Computed values

Q: What does transition-state theory on optB88-vdW//r2SCAN+rVV10 give for bis(acetylacetonato)dicarbonylruthenium adsorbed on a full inhibitor layer of aniline (bound by aniline → C6H6N* + ½ H2; 4.5 per nm²), less one molecule per cell, on clean TiN(100) (lateral cell area: 1.78 nm²) (remark: not checked against measurements; with estimated vibrations)?
A: The Arrhenius activation energy of molecular desorption at 250 °C is 0.94 eV, the log10 of the molecular desorption rate constant in s⁻¹ at 150 °C is 7.5, the log10 of the molecular desorption rate constant in s⁻¹ at 250 °C is 9.7 and the log10 of the molecular desorption rate constant in s⁻¹ at 350 °C is 11.1.

Q: What does transition-state theory on r2SCAN+rVV10 give for MoO2Cl2 adsorbed on a full inhibitor layer of (dimethylamino)trimethylsilane (bound by SiMe3(NMe2) → SiC5H14N* + ½ H2; 1.9 per nm²), less one molecule per cell, on Ir (111), bare (lateral cell area: 1.59 nm²) (remark: not checked against measurements; with estimated vibrations)?
A: The Arrhenius activation energy of molecular desorption at 400 °C is 2.52 eV, the log10 of the prefactor of molecular desorption in s⁻¹ at 400 °C is 17.9, the log10 of the molecular desorption rate constant in s⁻¹ at 250 °C is -6.4, the log10 of the molecular desorption rate constant in s⁻¹ at 400 °C is -0.9 and the log10 of the molecular desorption rate constant in s⁻¹ at 550 °C is 2.5.

Q: What does transition-state theory on rev-vdW-DF2//r2SCAN+rVV10 give for MoCl5 adsorbed on a full inhibitor layer of 1,2-ethanedithiol (bound by ethanedithiol + OH* → C2H5S2* + H2O; 2.7 per nm²) on amorphous Al2O3 with 7.2 OH per nm² (1.11 nm² cell) (remark: not checked against measurements; one patch of a glass that a learned potential made; the reference layer relaxed to a lower form; the slab has a lower form; with estimated vibrations)?
A: The Arrhenius activation energy of molecular desorption at 400 °C is 1.14 eV, the log10 of the molecular desorption rate constant in s⁻¹ at 250 °C is 7.2, the log10 of the molecular desorption rate constant in s⁻¹ at 400 °C is 9.7 and the log10 of the molecular desorption rate constant in s⁻¹ at 550 °C is 11.2.

Task: estimate the transition-state theory on optB88-vdW//r2SCAN+rVV10 result for MoCl5 adsorbed on a full inhibitor layer of butanethiol (bound by BuSH → C4H9S* + ½ H2; 5.6 per nm²), less one molecule per cell, on Cu (110), bare (lateral cell area: 1.08 nm²) (remark: not checked against measurements; it binds more strongly between the inhibitors; the adsorbed precursor is ionized, so this holds only at about one per cell; with estimated vibrations).
Answer: Arrhenius activation energy of molecular desorption at 400 °C 1.27 eV, log10 of the molecular desorption rate constant in s⁻¹ at 250 °C 4.6, log10 of the molecular desorption rate constant in s⁻¹ at 400 °C 7.3 and log10 of the molecular desorption rate constant in s⁻¹ at 550 °C 9.0

Task: estimate the transition-state theory on HSE06-D3(BJ)//r2SCAN+rVV10 result for (1,3-cyclohexadiene)(methylcyclopentadienyl)iridium adsorbed on NH2/NH-terminated amorphous Si3N4 (4.3 NH2/nm², 4.3 NH/nm²) (lateral cell area: 1.16 nm²) (remark: not checked against measurements; one patch of a glass that a learned potential made; the slab has a lower form).
Answer: Arrhenius activation energy of molecular desorption at 250 °C 0.96 eV, log10 of the molecular desorption rate constant in s⁻¹ at 150 °C 6.7, log10 of the molecular desorption rate constant in s⁻¹ at 250 °C 8.9, log10 of the molecular desorption rate constant in s⁻¹ at 350 °C 10.4 and log10 of the molecular desorption rate constant in s⁻¹ at 450 °C 11.4

Task: estimate the transition-state theory on rev-vdW-DF2//r2SCAN+rVV10 result for MoF6 adsorbed on a full inhibitor layer of acetylacetone (enol) (bound by Hacac → C5H7O2* + ½ H2; 3.3 per nm²) on Mo (110), bare (lateral cell area: 1.54 nm²) (remark: not checked against measurements; each molecule is taken to wait as the bound ion; the adsorbed precursor is ionized, so this holds only at about one per cell; with estimated vibrations).
Answer: Arrhenius activation energy of molecular desorption at 400 °C 1.24 eV, log10 of the molecular desorption rate constant in s⁻¹ at 250 °C 3.4, log10 of the molecular desorption rate constant in s⁻¹ at 400 °C 6.1 and log10 of the molecular desorption rate constant in s⁻¹ at 550 °C 7.7

Q: What does transition-state theory on rev-vdW-DF2//r2SCAN+rVV10 give for HfCl4 adsorbed on a full inhibitor layer of butylphosphonic acid (bound by BuPO3H2 + OH* → PC4H10O3* + H2O; 1.4 per nm²), less one molecule per cell, on a-WO3 surface (4.1 OH nm⁻²) representing the native oxide of tungsten (lateral cell area: 1.46 nm²) (remark: not checked against measurements; one patch of a glass that a learned potential made; with estimated vibrations)?
A: The Arrhenius activation energy of molecular desorption at 250 °C is 0.91 eV, the log10 of the molecular desorption rate constant in s⁻¹ at 150 °C is 6.4, the log10 of the molecular desorption rate constant in s⁻¹ at 250 °C is 8.5 and the log10 of the molecular desorption rate constant in s⁻¹ at 350 °C is 9.9.

Q: What does transition-state theory on r2SCAN+rVV10 give for tricarbonyl(trimethylenemethane)ruthenium adsorbed on a full inhibitor layer of acetone (bound by acetone → C3H5O* + ½ H2; 4.4 per nm²) on Ru (0001), bare (lateral cell area: 1.57 nm²) (remark: not checked against measurements; it binds more strongly between the inhibitors; rates may be too high at low temperature; with estimated vibrations)?
A: The Arrhenius activation energy of molecular desorption at 250 °C is 0.61 eV, the log10 of the prefactor of molecular desorption in s⁻¹ at 250 °C is 17.6, the log10 of the molecular desorption rate constant in s⁻¹ at 150 °C is 10.3, the log10 of the molecular desorption rate constant in s⁻¹ at 250 °C is 11.7 and the log10 of the molecular desorption rate constant in s⁻¹ at 350 °C is 12.6.

Q: What does transition-state theory on r2SCAN+rVV10 give for MoF6 adsorbed on θ-TaN(0001) with 1 ML NH on the next-layer N sites (lateral cell area: 0.89 nm²) (remark: not checked against measurements; includes a rearrangement of the surface)?
A: The Arrhenius activation energy of molecular desorption at 250 °C is 1.78 eV, the log10 of the prefactor of molecular desorption in s⁻¹ at 250 °C is 16.6, the log10 of the molecular desorption rate constant in s⁻¹ at 150 °C is -4.7, the log10 of the molecular desorption rate constant in s⁻¹ at 250 °C is -0.6, the log10 of the molecular desorption rate constant in s⁻¹ at 350 °C is 2.1 and the log10 of the molecular desorption rate constant in s⁻¹ at 450 °C is 4.1.

Task: estimate the transition-state theory on optB88-vdW//r2SCAN+rVV10 result for TaCl5 adsorbed on a full inhibitor layer of aniline (bound by aniline → C6H6N* + ½ H2; 2.7 per nm²), less one molecule per cell, on W (110), bare (lateral cell area: 1.48 nm²) (remark: not checked against measurements; with estimated vibrations).
Answer: Arrhenius activation energy of molecular desorption at 400 °C 3.14 eV, log10 of the molecular desorption rate constant in s⁻¹ at 250 °C -12.5, log10 of the molecular desorption rate constant in s⁻¹ at 400 °C -5.7 and log10 of the molecular desorption rate constant in s⁻¹ at 550 °C -1.4

Q: What does transition-state theory on r2SCAN+rVV10 give for HfCl4 adsorbed on a full inhibitor layer of (dimethylamino)trimethylsilane (bound by SiMe3(NMe2) + H* → SiC3H9* + C2H7N; 2.5 per nm²), less one molecule per cell, on (101) surface of α-cristobalite SiO2 with 4.9 single Si-OH groups per nm² (lateral cell area: 1.63 nm²) (remark: not checked against measurements; with estimated vibrations)?
A: The Arrhenius activation energy of molecular desorption at 250 °C is 1.13 eV, the log10 of the prefactor of molecular desorption in s⁻¹ at 250 °C is 18.1, the log10 of the molecular desorption rate constant in s⁻¹ at 150 °C is 4.6, the log10 of the molecular desorption rate constant in s⁻¹ at 250 °C is 7.2 and the log10 of the molecular desorption rate constant in s⁻¹ at 350 °C is 8.9.

Task: estimate the transition-state theory on rev-vdW-DF2//r2SCAN+rVV10 result for (cyclopentadienyl)indium adsorbed on amorphous HfO2 with 6.7 OH per nm² (1.19 nm² cell) (remark: not checked against measurements; one patch of a glass that a learned potential made).
Answer: Arrhenius activation energy of molecular desorption at 250 °C 0.60 eV, log10 of the molecular desorption rate constant in s⁻¹ at 150 °C 8.7, log10 of the molecular desorption rate constant in s⁻¹ at 250 °C 10.1, log10 of the molecular desorption rate constant in s⁻¹ at 350 °C 11.0 and log10 of the molecular desorption rate constant in s⁻¹ at 450 °C 11.6

Task: estimate the transition-state theory on optB88-vdW//r2SCAN+rVV10 result for H2 adsorbed on Cu2O(100) with 5.6 μ-OH/nm² (a copper native-oxide model) bearing the O-WF5* product of O-H* + WF6 → O-WF5* + HF (lateral cell area: 1.43 nm²) (remark: not checked against measurements).
Answer: Arrhenius activation energy of molecular desorption at 250 °C 0.00 eV, log10 of the molecular desorption rate constant in s⁻¹ at 150 °C 12.9, log10 of the molecular desorption rate constant in s⁻¹ at 250 °C 12.9, log10 of the molecular desorption rate constant in s⁻¹ at 350 °C 12.9 and log10 of the molecular desorption rate constant in s⁻¹ at 450 °C 12.9

Q: What does transition-state theory on rev-vdW-DF2//r2SCAN+rVV10 give for MoCl5 adsorbed on a full inhibitor layer of butanal (bound by butanal → C4H7O* + ½ H2; 6.1 per nm²), less one molecule per cell, on Co (0001), bare (lateral cell area: 1.47 nm²) (remark: not checked against measurements; it binds more strongly between the inhibitors; the adsorbed precursor is ionized, so this holds only at about one per cell; the inhibitors move aside, over an unknown barrier; the reference layer relaxed to a lower form; with estimated vibrations)?
A: The Arrhenius activation energy of molecular desorption at 400 °C is 0.93 eV, the log10 of the molecular desorption rate constant in s⁻¹ at 250 °C is 7.9, the log10 of the molecular desorption rate constant in s⁻¹ at 400 °C is 9.9 and the log10 of the molecular desorption rate constant in s⁻¹ at 550 °C is 11.1.

Q: What does transition-state theory on rev-vdW-DF2//r2SCAN+rVV10 give for bis(ethylcyclopentadienyl)ruthenium adsorbed on a full inhibitor layer of butylphosphonic acid (bound by BuPO3H2 + OH* → PC4H10O3* + H2O; 3.8 per nm²), less one molecule per cell, on disordered RuO2 layer on Ru(0001), with 3.8 OH per nm² (a model of ruthenium's native oxide) (1.57 nm² cell) (remark: not checked against measurements; its electronic state is in doubt; one patch of a glass that a learned potential made; the reference layer relaxed to a lower form; with estimated vibrations)?
A: The Arrhenius activation energy of molecular desorption at 250 °C is 0.67 eV, the log10 of the molecular desorption rate constant in s⁻¹ at 150 °C is 10.3, the log10 of the molecular desorption rate constant in s⁻¹ at 250 °C is 11.8 and the log10 of the molecular desorption rate constant in s⁻¹ at 350 °C is 12.8.

Task: estimate the transition-state theory on optB88-vdW//r2SCAN+rVV10 result for tetrakis(dimethylamido)hafnium adsorbed on a full inhibitor layer of aniline (bound by aniline → C6H6N* + ½ H2; 3.0 per nm²), less one molecule per cell, on Rh (111), bare (lateral cell area: 0.99 nm²) (remark: not checked against measurements; its electronic state is in doubt; r2SCAN+rVV10's magnetism here may be an artefact; with estimated vibrations).
Answer: Arrhenius activation energy of molecular desorption at 250 °C 1.54 eV, log10 of the molecular desorption rate constant in s⁻¹ at 150 °C 5.4, log10 of the molecular desorption rate constant in s⁻¹ at 250 °C 8.9 and log10 of the molecular desorption rate constant in s⁻¹ at 350 °C 11.3